{"compound": "clean ruthenium (0001) surface", "system": "tetrakis(dimethylamido)hafnium adsorbed on a full inhibitor layer of isopropanol (bound by iPrOH → C3H7O* + ½ H2; 3.8 per nm²), less one molecule per cell,, 1.57 nm² periodic slab model", "method": "r²SCAN+rVV10", "remark": "it binds more strongly between the inhibitors; the inhibitors move aside, over an unknown barrier", "shortest distance from the molecule's N to the surface's Ru [angstrom]": 2.21, "shortest distance from the molecule's Hf to the surface's Ru [angstrom]": 2.96, "height of the precursor Hf atom above the topmost heavy atom of the undisturbed layer [angstrom]": -0.9, "total Bader charge of the adsorbed molecule [e]": 0.03}